Simulation summary

Q: What does r2SCAN+rVV10 with PBEsol's Born charges and ε∞ give for rutile-phase TiO2 containing 2 Zn in place of Ti and 2 vacant O sites per 8 formula units (lowest arrangement found, stress-free, space group P1, the ideal rutile cell's axes a ≤ b, single domain at 0 K and fixed strain) (remark: this method missed its lab check; the rutile cell is probably only metastable; the cell is polar, so this may be a frozen ferroelectric's response; undoped rutile TiO2 comes out much too soft)?
A: The permittivity between fields of ±1 MV/cm (along a) is 36.5, the polarization induced by 1 MV/cm (along a, in the stiffer sense) is 3.10 μC/cm², the energy density stored at 1 MV/cm (along a, in the stiffer sense) is 1.52 J/cm³, the polarization induced by 1 MV/cm (along a, in the softer sense) is 3.19 μC/cm² and the energy density stored at 1 MV/cm (along a, in the softer sense) is 1.62 J/cm³.

Task: estimate the harmonic transition-state theory on rev-vdW-DF2 result for the reaction CO* → C* + O* on Si-terminated CoSi2(111) precovered with 16.1 Si per nm² (1.12 nm² cell) (remark: this method missed its lab check on clean surfaces' barriers; the surface itself rearranges).
Answer: log10 of the backward rate constant in s⁻¹ (300 °C, per site at unit coverages) -1.1

Q: What does LDA give for Mg-substituted ZnO in the rocksalt structure (Mg cation-site fraction 66.7%) (stress-free, one quasi-random Mg32Zn16O48 cell) (remark: not checked against measurements)?
A: The lattice constant a is 4.179 Å.

Q: What does PBEsol ΔSCF on r2SCAN+rVV10 geometries give for a C atom (bonded to 3 H and Ga, and to Al of the surface) of intact adsorbed GaMe3 on bare, unpassivated (10-10) AlN (coverage 1.08 per nm²) (remark: not checked against measurements; partly dissociated, with a bond stretched by over 18%; at best metastable, as a reacted form is lower)?
A: The core-level C 1s binding-energy shift (relative to C bonded to 3 H and Ga in gaseous GaMe3) is -0.98 eV.

Q: What does HSE06 on r2SCAN geometries give for an O atom (bonded to 2 In and 2 Zn at 2.04 to 2.26 Å) in amorphous indium gallium zinc oxide with an atomic ratio of In:Ga:Zn = 4:1:1 (defect-free, quenched sample 3) (remark: such values missed their lab check; a learned potential made the glass)?
A: The quadrupole coupling C_Q of ¹⁷O is -2.42 MHz.

Task: estimate the r2SCAN+rVV10//rev-vdW-DF2 result for the reaction Ir(CH2CHCH2)(CO)2* → Ir(CH2CHCH2)(CO)* + CO* on Si-terminated IrSi(011) (axes b < a < c) (remark: the same calculation in rev-vdW-DF2 missed its lab check; the barrier may be too low, as DFT didn't follow the whole path).
Answer: activation barrier from the adsorbed reactant 0.76 eV

Q: What does LAK on r2SCAN geometries give for a Zn atom (bonded to 4 O; 3.23 Å from the defect) at interstitial H (charge +1; as a hydroxyl; nearest metals Zn at 2.5 Å, Zn at 2.5 Å, In at 2.6 Å, Zn at 2.7 Å and Ga at 3.1 Å) in a-InGaZnO4 (remark: such values missed their lab check; a learned potential made the glass; includes a lasting rearrangement of the glass)?
A: The quadrupole coupling C_Q of ⁶⁷Zn is 17.4 MHz.

Task: estimate the r²SCAN result for WSi2(112) (I4/mmm) (C11b structure, 15.7 Å slab, relaxed in the 1×1 cell, cut between atomic planes 0.67 Å apart, with Si outermost on both sides, for the Si atom 1.98 Å below the outermost atom).
Answer: outward displacement from the bulk site 0.11 Å, lateral displacement from the bulk site 0.04 Å, Bader charge 0.06 e and shortest Si-W distance 2.472 Å